Calculated properties

formula; symmetry; case; functional; remark; result
FeSi-type OsSi; P213; +2% biaxial strain in the (111) plane, other dimensions held; DFT-PBEsol; -; "strain-induced change in total energy 17.41 meV atom⁻¹; avg. in-plane stress (+ = tension) 10.27 GPa"
ScAlN2; P4/mmm; -2% uniaxial strain along [100]; DFT-PBEsol; -; "strain-induced change in total energy 6.082 meV atom⁻¹; uniaxial normal stress (compression negative) -9.493 GPa"
Ni3Pb2S2; R-3m; +1% biaxial strain in the (0001) plane; AM05+U; -; "strain-induced change in total energy 0.875 meV atom⁻¹; avg. in-plane stress (+ = tension) 1.126 GPa"
IrSb3; Im-3; -1.6% uniaxial strain along [111]; DFT-PBEsol; -; "strain-induced change in total energy 2.856 meV atom⁻¹; uniaxial normal stress (compression negative) -2.277 GPa"
WTi2VO8; C222; +3.6% uniaxial strain along [010], other dimensions held; SevenNet-0 (machine-learned potential); doubtful: it relaxed to a cell whose proportions differ from the given one's by over 8%; "strain-induced change in total energy 8.079 meV atom⁻¹; uniaxial normal stress (compression negative) 5.822 GPa"
InAl2P3; Pmm2; +3% uniaxial strain along [010], other dimensions held; DFT-PBE; -; "strain-induced change in total energy 8.370 meV atom⁻¹; uniaxial normal stress (compression negative) 3.902 GPa"
Ga2PAs; Cm; +3.6% biaxial strain in the (010) plane, other dimensions held; GFN1-xTB (tight binding); -; "strain-induced change in total energy 26.08 meV atom⁻¹; avg. in-plane stress (+ = tension) 4.351 GPa"
Li3In; Fm-3m; -1.5% uniaxial strain along [110]; SevenNet-0 (machine-learned potential); -; "strain-induced change in total energy -0.163 meV atom⁻¹; uniaxial normal stress (compression negative) 0.368 GPa"
InAlO3; R32; +1.5% uniaxial strain along [0001]; DFT-PBEsol; -; "strain-induced change in total energy 1.715 meV atom⁻¹; uniaxial normal stress (compression negative) 3.599 GPa"
In2Ga3As5; R3m; +2% biaxial strain in the (0001) plane, other dimensions held; DFT-PBE; -; "strain-induced change in total energy 7.874 meV atom⁻¹; avg. in-plane stress (+ = tension) 2.394 GPa"
Ga5AlN2P4; Cm; -3% uniaxial strain along [010], other dimensions held; MACE-MPA-0 (machine-learned potential); -; "strain-induced change in total energy 6.502 meV atom⁻¹; uniaxial normal stress (compression negative) -3.958 GPa"
t-HfO2; -; +1.5% uniaxial strain along [001]; DFT-PBEsol; -; "strain-induced change in total energy 2.128 meV atom⁻¹; uniaxial normal stress (compression negative) 4.514 GPa"
Ag2PdSn; Pm; +2% biaxial strain in the (001) plane; SevenNet-l3i5 (machine-learned potential); -; "strain-induced change in total energy 4.526 meV atom⁻¹; avg. in-plane stress (+ = tension) 1.965 GPa"
WMoSi4; P2; -1.5% biaxial strain in the (001) plane; revPBE; doubtful: it includes the strain energy of another functional's geometry; strain-induced change in total energy 20.19 meV atom⁻¹
Ti4V3N7; C2/m; +2% uniaxial strain along [100], other dimensions held; GFN1-xTB (tight binding); -; "strain-induced change in total energy 3.578 meV atom⁻¹; uniaxial normal stress (compression negative) 6.472 GPa"
Mg2GaAl3O8; Cm; +1.5% uniaxial strain along [010], other dimensions held; MACE-MPA-0 (machine-learned potential); -; "strain-induced change in total energy 1.846 meV atom⁻¹; uniaxial normal stress (compression negative) 3.783 GPa"